Simulation summary

With DFT-r2SCAN, we obtain for a Zn atom (bonded to 4 O; 3.59 Å from the defect) at an O vacancy (charge 0; the missing O was bonded to 3 In and 1 Zn; nearest metals In at 1.7 Å, Zn at 2.0 Å, In at 2.5 Å, In at 2.9 Å and In at 2.9 Å) in InGaZnO$_{4}$ (amorphous, low density, 5.53 g/cm³) (remark: such values missed their lab check; a learned potential made the glass; the sign means little, as η is near 1) a quadrupole coupling C_Q of ⁶⁷Zn of -20.3 MHz and a field-gradient asymmetry η of 0.96.